First-principles data

At the DD-RSH-CAM level, a F interstitial defect in MgAl2O4 spinel (space group Fd-3m, cubic) (remark: a lower state may be missing; the guest may have taken a host atom's site; a further charge may be stable; this method missed its lab check) shows a highest stable defect charge state of 1 e.
According to r2SCAN+rVV10, atomic H adsorbed on diamond(100)-(2×1), with one H on each dimer atom (coverage of 0.99 × 10¹⁴ cm⁻²) has an adsorbate charge state from Bader charge analysis (net charge, electron gain negative) of -0.02 e, a ΔE_vac on adsorption of 0.09 eV and a magnitude of the net Hirshfeld spin moment on the adsorbate of 0.83 μB.
According to PBE0-D3(BJ) on r2SCAN+rVV10 geometries, one HF molecule in non-crystalline SiO2 with 1 mol of OH per 6 mol of Si (simulation cell Si36O75H6) (remark: not checked against measurements; the glass is a bond-switching model) has a solution energy at the most stable site (relative to the free gas, negative if bound, median of 5 cells) of -0.61 eV.
At the optB88-vdW//r2SCAN+rVV10 level, the reaction Si(nPr)(OMe)3 → Si(nPr)(OMe)2* + OMe* (opening one of the surface's Si-Si bonds; Si(nPr)(OMe)3 = trimethoxy(propyl)silane) on Si(100)-(2×1), with one H on each dimer atom (1.18 nm² cell) (remark: not checked against measurements) shows a reaction energy to the adsorbed products, relative to the separated reactants of -0.25 eV.
At the r2SCAN+rVV10//rev-vdW-DF2 level, SiHCl3/Si-terminated CoSi2(111) with an Cl precoverage of 9.0 nm⁻² (slab area 1.12 × 10⁻¹⁴ cm² per cell) (remark: the same calculation in rev-vdW-DF2 missed its lab check on clean surfaces; the surface itself rearranges; may include a further rebuilding of the surface) shows a surface binding energy of the adsorbate, E_b (negative if bound) of -0.32 eV and an E_ads − E_ads(clean surface), positive if weaker of 0.09 eV.
According to transition-state theory on rev-vdW-DF2//r2SCAN+rVV10, dimethylbis(methylcyclopentadienyl)hafnium adsorbed on a full inhibitor layer of (dimethylamino)trimethylsilane (bound by SiMe3(NMe2) + H* → SiC3H9* + C2H7N; 2.5 per nm²), less one molecule per cell, on amorphous HfO2 with 6.7 OH/nm² (supercell area 1.19 nm², p_gas = 10 Pa) (remark: not checked against measurements; one patch of a glass that a learned potential made; with estimated vibrations) has a base-10 logarithm of the equilibrium fractional coverage of the intact adsorbate at 250 °C, without reactions of -6.8.
At the PBEsol level, the band of the bend of OH bonded to Si (mixed with the motion of the slab's own bonds; 10 modes per cell) on α-quartz SiO2(10-10) with 7.6 vicinal silanols per nm² (1.3 nm² cell) (remark: not checked against measurements; rough, from few k-points) shows a per-cell infrared absorption intensity summed over x and y in the surface plane of 800 km/mol.
At the r2SCAN+rVV10 level, SiH2Cl2 adsorbed on bare Al(111) (coverage 0.91 per nm², intact) (remark: partly dissociated, with a bond stretched by over 18%; at best metastable, as a reacted form is lower in r2SCAN+rVV10; some Bader basins are ill defined) shows an adsorbate charge state from Bader charge analysis (net charge, electron gain negative) of -1.60 e.
According to HSE06 on r2SCAN geometries, an O atom (bonded to 3 Ga; 3.69 Å from the defect) at interstitial H (charge -1; as H on metal; nearest metals Ga at 1.5 Å, Ga at 2.8 Å, Ga at 3.1 Å, Ga at 3.3 Å and In at 3.4 Å) in amorphous In-Ga oxide (In:Ga = 1:5) (remark: such values missed their lab check; a learned potential made the glass; usually not the lowest form at this charge) has a ¹⁷O quadrupolar coupling constant C_Q of 5.81 MHz.
According to r2SCAN+rVV10, the reaction Si-O + H2O → Si-OH + H-O of one molecule with one Si-O bond in HfSiO4 with an amorphous structure (at one typical 1.61 Å bond of the attacked SiO4 unit, leaving O shared by 1 Si and 2 Hf, its other bonds at 96° and 159° to this one) (remark: a learned potential made the glass; other bonds change too) has a zero-point shift in the energy of the molecular precursor state at the bond (free gas and empty glass as reference) of 0.15 eV.
According to r2SCAN+rVV10, a free-standing (111) film of 5 cation layers cut from monoclinic (P21/c) ZrO2 (with 1 × (3 O replaced by 2 N) on each face per 49 Å² cell) (remark: not checked against measurements) has a vertical distance from cation layer 1 to cation layer 2, counted from the surface and averaged over the upper and lower faces of 2.816 Å and a vertical distance from cation layer 2 to cation layer 3, counted from the surface and averaged over the upper and lower faces of 2.844 Å.
According to r2SCAN-D4//ωB97X-D3(BJ), the exit-channel complex of the gas-phase MoO2F2 + SiHCl3 → MoO2(SiCl3)F + HF silylation (total electron spin 0) (remark: not checked against measurements) has a H − H(separated reactants) at 298 K of 93.7 kJ/mol.
At the rev-vdW-DF2//r2SCAN+rVV10 level, the reaction O-H* + O-AlMeCl* → (O)2AlCl* + CH4 (later ligand exchange; following O-H* + AlMe2Cl → O-AlMeCl* + CH4; the grafted Al is bonded to one O and one OH of the surface) on amorphous InGaZnO4 with 6.9 OH/nm² (slab model with a 1.16 nm² lateral cell) (remark: not checked against measurements; one patch of a glass that a learned potential made) shows a ΔE_rxn (separated products) of 0.45 eV, an overall reaction energy to separated products, best site found of -0.03 eV, a surface reaction energy excluding product desorption of 0.33 eV and an energy needed to release the adsorbed product into the gas phase of 0.12 eV.
According to optB88-vdW//r2SCAN+rVV10, the reaction Mo(cht)(CO)3 → C10H7MoO3* + H* (by C-H scission, on the surface's metal atoms; Mo(cht)(CO)3 = tricarbonyl(cycloheptatriene)molybdenum) at a full inhibitor layer of butanethiol (bound by BuSH → C4H9S* + ½ H2; 5.6 per nm²), less one molecule per cell, on TiN(100) (clean surface) (1.78 nm² of surface per supercell) (remark: not checked against measurements; from a constrained structure, not a true saddle; the inhibitors move aside, over an unknown barrier; the reference layer relaxed to a lower form) has a TS energy relative to separated reactants of 2.75 eV, an activation energy from the adsorbed state of 3.48 eV and a transition-state energy difference between the inhibited and uninhibited surfaces (inhibited − uninhibited, each at its best site) of 3.20 eV.
According to r2SCAN+rVV10, Pca2₁ HfO2 with 3.12% C on the cation sites (fully relaxed, one Hf31CO64 special quasirandom structure (SQS), single-domain, x_1 along the long axis and x_3 along P, with P referenced to fluorite) (remark: not checked against measurements) has a piezoelectric coefficient e33 of -1.07 C/m2, a piezoelectric coefficient e31 of -1.41 C/m2, a piezoelectric coefficient e32 of -1.28 C/m2, a piezoelectric coefficient e15 of -0.22 C/m2 and a piezoelectric coefficient e24 of 0.53 C/m2.
At the LDA on PBEsol geometries level, a random distribution of P on the Si sublattice of NiSi (space group Pnma, orthorhombic) (12% of Si sites, equivalent to 6.2 per 100 total lattice sites) shows a Fermi-level DOS per atom of 0.32 states/(eV atom).
According to PBEsol, Ta-site Mg impurity at the edge dislocation (b = 1/2⟨111⟩) in Ta (space group Im-3m, cubic) (b = 1/2⟨111⟩, line direction ⟨112⟩, slip plane (110), defect spacing of 8.0 Å along the line) has a shortest interatomic distance to Mg at the core of 2.88 Å, a Löwdin atomic charge of Mg at the dislocation core of 1.17 e, a distance r from the core center, most stable site of 1.9 Å and a Voronoi excess volume of its most favourable core site before segregation of 11.4 %.
At the ωB97X-D3(BJ) level, gaseous NEt2⁻ (singlet, anion of: diethylaminyl radical) shows a q_Hirshfeld per CH3 group of -0.12 e, a q_Hirshfeld per CH2 group of -0.15 e and a q_Hirshfeld(N) of -0.46 e.
At the optB88-vdW on rev-vdW-DF2 geometries level, an ordered monolayer of the alkyne C20H38 (R-C≡CH → RCC* + ½ H2, R = octadecyl) on pristine (111) facet of Au (molecules packed at 5.49 per nm², 2 to a cell) (remark: not checked against measurements; without the herringbone reconstruction) shows a grafting energy per molecule from the vapour onto the ungrafted surface (favourable when negative) of -1.83 eV.
At the optB88-vdW//rev-vdW-DF2 level, the (0001) facet of Ti5Si3, Si/Ti-terminated, with adsorbed CH (slab area 1.44 × 10⁻¹⁴ cm² per cell) (remark: not checked against measurements; at best metastable in rev-vdW-DF2; its magnetic state may differ from rev-vdW-DF2's; the program warned about an electronic state) shows an E_f per adsorbate at 10.4 nm⁻² (average, referenced to CH4(g) and H2(g)) of 1.30 eV.
According to r²SCAN, oxygen vacancy near the interface of silicon (001) with HfO2 (1.1 Å into the amorphous HfO2 from interface 1, the upper (001) face of Si against HfO2, total charge +1, reaction: H in the O vacancy → the vacancy + H on a nearby anion) (remark: one path at one site in one model; not checked against measurements) has a forward activation energy of 1.51 eV.
According to RPBE//rev-vdW-DF2, the reaction CH3CHCH2* → CH2CHCH2* + H* on Co/Si-terminated CoSi(100) precovered with 15.4 Si per nm² (1.17 nm² cell) (remark: the barrier may be too high, as the path starts above the reactants' lowest state; the surface itself rearranges; the layer rearranges into a higher form than its reference, and a lower one may exist) has a TS energy vs. gas-phase reactant of 0.62 eV and a transition-state destabilisation relative to the clean surface, both energies referenced to the gas (positive = less stable) of 0.35 eV.
According to rev-vdW-DF2//r2SCAN+rVV10, TiCl4 adsorbed on AlN(0001), with OH on three in four of the top Al atoms and H2O on the rest (coverage 1.00 per nm², intact) (remark: not checked against measurements; the slab has an unscreened polarization field; the surface is metastable, as it has a lower form; a bond of the surface opens) has an adsorption energy, negative when adsorption is favourable of -0.34 eV.
According to r²SCAN, an In atom (bonded to 5 O; 3.85 Å from the defect) at interstitial H (charge +1; as a hydroxyl; nearest metals In at 2.6 Å, In at 2.7 Å, In at 2.8 Å, Ga at 3.0 Å and In at 3.2 Å) in non-crystalline In–Ga–Zn oxide with [In]:[Ga]:[Zn] = 10:1:1 (remark: not checked against measurements; a learned potential made the glass; without the cell's charged background, about 0.2 eV higher per unit of positive charge; with the core hole its sign may differ) has an initial-state ΔBE(In 1s) vs. the In mean in the defect-free film of 0.10 eV and an initial-state chemical shift of the In 1s XPS binding energy from the same atom's defect-free value of 0.01 eV.